First-principles data

| crystal | symmetry | case | method | remark | result |
|---|---|---|---|---|---|
| BaAl4S7 | C2/c | - | PBEsol | doubtful | hole mass (harmonic mean over directions) 1.022 m_e |
| RbCaCO3F | P-6m2 | - | LDA | - | mean electron mass 0.56 m_e |
| BeCu2GeS4 | I-4 | -0.5% biaxial strain in the (001) plane | GW (G0W0 from r²SCAN) | - | calculated band gap 2.11 eV |
| C5FeSe5 | C2/c | - | rVV10 | - | mean electron mass 2.78 m_e |
| WCu8 | I4/mmm | on the lattice of WNi8 | HSE06 | - | calculated band gap 0.00 eV |
| Sn3Zn2Te5 | R-3m | on the lattice of Pb3Zn2Te5 | PBEsol | - | calculated band gap 0.00 eV |
| Y2O | I41/amd | - | MACE-MPA-0 (machine-learned potential) | - | energy of formation -1.92 eV/atom |
| Sc4In3N7 | I4/mmm | -0.5% biaxial strain in the (001) plane | PET-MAD-S 1.6 (machine-learned potential) | - | volume 11.8 Å³/atom |